DFT results

Task: estimate the DFT (PBEsol) result for the Cu-In-Ga compound Cu₂InGa₄ in C2/m, monoclinic.
Answer: mean distance from the Cu site to its 10 nearest neighbours 2.757 Å